Calculated properties

When the reaction MoH2(PhEt)* + H2 → MoH2(H2)* + PhEt on Si(100)-(2×1), with one H on each dimer atom, carrying the product of Mo(PhEt)2 → Mo(PhEt)* + PhEt (with further changes of bonds) (1.18 nm² cell) is calculated with HSE06-D3(BJ)//r²SCAN+rVV10 (remark: not checked against measurements; a lower path may exist; the precursor's own reaction is doubtful; the products lie above the transition state), the activation barrier (from the adsorbed state) is 1.78 eV and the transition-state energy (relative to the separated reactants) is 1.68 eV.
When the reaction OctSH → C8H17S* + H* (by S-H scission; OctSH = 1-octanethiol) on a-HfO2 (6.7 OH/nm²) (2.39 nm² cell) is calculated with optB88-vdW//r²SCAN+rVV10 (remark: r2SCAN+rVV10 missed its lab check on barriers; one patch of a glass that a learned potential made), the activation barrier (from the adsorbed state) is 0.43 eV and the transition-state energy (relative to the separated reactants) is -1.24 eV.